Computed values

| Compound | Symmetry | Case | Theory | Peak electron drift velocity [10⁷ cm/s] | E-field to attain 90% of max. electron velocity [kV/cm] | Relative decrease in electron velocity between the peak-velocity field and twice that field [%] | Drift velocity of electrons in an electric field of 100 kV/cm [10⁷ cm/s] | Average energy per electron in an electric field of 100 kV/cm [eV] | Average electron velocity over the first 50 nm at 100 kV/cm [10⁷ cm/s] |
|---|---|---|---|---|---|---|---|---|---|
| orthorhombic BeGeN2 | Pmc21 | bands: hse06, direction: fastest, kelvin: 300, field: 100, length: 50 | ensemble Monte Carlo (on r2SCAN's valleys corrected by HSE06) | 2.58 | 190 | 18 | 1.97 | 0.083 | 1.81 |